* cesium iron oxide Cs4Fe2O5 (C2/c), (11-1) surface plane: DFT (r2SCAN) surface formation energy 0.2 J/m²
* Zr6CuO (P-1), (121) surface: r2SCAN+rVV10 surface formation energy 1.9 J/m²
* intermetallic Th3Ni3Sn4 (I-43d), (110) surface plane, NM calculation: DFT (r2SCAN) surface formation energy 1.2 J/m²
* Ta2V3Mn (R-3m), (10-17) surface, no spin: DFT (r2SCAN) surface formation energy 3.5 J/m²
* intermetallic W2Mo (Fmmm), (115) surface plane: DFT (r2SCAN) surface formation energy 3.6 J/m²
* calcium gallium nitride Ca3GaN3 (P63/m), (0001) surface plane: DFT (r2SCAN) surface formation energy 0.7 J/m²
* Nd3Ir (Pnma), (010) surface: DFT (r2SCAN) surface formation energy 0.8 J/m²
* ZrVMo (Imma), (100) surface: DFT (r2SCAN) surface formation energy 2.5 J/m²
* vanadium germanide V5Ge3 (I4/mcm), (112) surface plane: DFT (r2SCAN) surface formation energy 1.9 J/m²
* barium selenide BaSe3 (P-421m), (100) surface plane: DFT (r2SCAN) surface formation energy 0.4 J/m²
* zirconium tantalum germanide Zr2TaGe2 (P4/mbm), (201) surface plane: r2SCAN+rVV10 surface formation energy 2.2 J/m²
* mercury indium bromide Hg2InBr (Cmcm), (021) surface plane: r2SCAN+rVV10 surface formation energy 0.3 J/m²